MnIrPt$_{14}$ (Amm2) by r²SCAN -> partial DOS of Mn 3d states at E$_{F}$ per eV and Mn atom 0.33, partial DOS of Ir 5d states at E$_{F}$ per eV and Ir atom 2.06, partial DOS of Pt 5d states at E$_{F}$ per eV and Pt atom 1.47
Hf$_{2}$AuZn (P4/mmm) by r²SCAN -> partial DOS of Hf 5d states at E$_{F}$ per eV and Hf atom 0.92, partial DOS of Au 5d states at E$_{F}$ per eV and Au atom 0.13, partial DOS of Zn 3d states at E$_{F}$ per eV and Zn atom 0.013
NiIrSn$_{4}$ (P4/mmm) by r²SCAN -> partial DOS of Ni 3d states at E$_{F}$ per eV and Ni atom 0.32, partial DOS of Ir 5d states at E$_{F}$ per eV and Ir atom 0.21, partial DOS of Sn 5s states at E$_{F}$ per eV and Sn atom 0.062, partial DOS of Sn 5p states at E$_{F}$ per eV and Sn atom 0.20
ScCuIn (P-6m2) by r²SCAN -> partial DOS of Sc 3d states at E$_{F}$ per eV and Sc atom 1.18, partial DOS of Cu 3d states at E$_{F}$ per eV and Cu atom 0.12, partial DOS of In 5s states at E$_{F}$ per eV and In atom 0.023, partial DOS of In 5p states at E$_{F}$ per eV and In atom 0.28
Sr6Ca12Mg (R-3) by r²SCAN -> partial DOS of Sr 4d states at E$_{F}$ per eV and Sr atom 1.35, partial DOS of Ca 3d states at E$_{F}$ per eV and Ca atom 0.79
Mg$_{4}$InGa$_{2}$ (R-3m) by r²SCAN -> partial DOS of In 5s states at E$_{F}$ per eV and In atom 0.20, partial DOS of In 5p states at E$_{F}$ per eV and In atom 0.16, partial DOS of Ga 4s states at E$_{F}$ per eV and Ga atom 0.035, partial DOS of Ga 4p states at E$_{F}$ per eV and Ga atom 0.60
PdSbAs (P2$_{1}$3) by r²SCAN -> partial DOS of Pd 4d states at E$_{F}$ per eV and Pd atom 0.10, partial DOS of Sb 5s states at E$_{F}$ per eV and Sb atom 0.030, partial DOS of Sb 5p states at E$_{F}$ per eV and Sb atom 0.25, partial DOS of As 4s states at E$_{F}$ per eV and As atom 0.026, partial DOS of As 4p states at E$_{F}$ per eV and As atom 0.30
La$_{2}$Ni$_{5}$Cu$_{12}$ (R-3m) by r²SCAN -> partial DOS of La 5d states at E$_{F}$ per eV and La atom 0.53, partial DOS of La 4f states at E$_{F}$ per eV and La atom 0.059, partial DOS of Ni 3d states at E$_{F}$ per eV and Ni atom 0.65, partial DOS of Cu 3d states at E$_{F}$ per eV and Cu atom 0.097